compound, symmetry, functional, bulk elastic modulus [GPa]
B2 AgCd, -, r2SCAN, 88
Ag2BeSiS4, I-4, r2SCAN+rVV10, 78
A-type dipraseodymium trioxide, -, r2SCAN, 130
La11V12O36, P1, r2SCAN+U, 176
La4AsTe3, Cmmm, r2SCAN, 59
ZrCuGa, P6_3/mmc, r2SCAN, 132
La3AgSnS7, P6_3, r2SCAN+rVV10, 64
Zr5NiSb3, P63/mcm, PBEsol, 130
InAlSe3, P61, r2SCAN+rVV10, 33
cryolite-type sodium hexafluoronickelate(III), -, r2SCAN+rVV10, 58
Mg2Rh3Si, Cmmm, r2SCAN, 161
Ag2HgSnSe2S2, C2, r2SCAN+rVV10, 42
MgNi7S16, R-3, r2SCAN, 89
Os2Pt, Cmcm, r2SCAN, 358
Sr6Zn2O, P2_1/c, r2SCAN+rVV10, 23
Cu16MgCd7O32, I-4, r2SCAN+U, 148
Fe3GaSi2, P6/mmm, PBEsol, 179
MoAs2O7, P2_1/c, r2SCAN+U+rVV10, 31
BiAsO4, I41/amd, r2SCAN, 122
Fe3(SO4)4·14H2O, P-1, r2SCAN+rVV10, 35
ScMgIr2, P4/mmm, r2SCAN, 168
HoNi2Al5, Immm, r2SCAN, 112
TbBiO2Cl2, P4/nmm, r2SCAN+rVV10, 72
Y3Au3Sb4, I-43d, r2SCAN, 86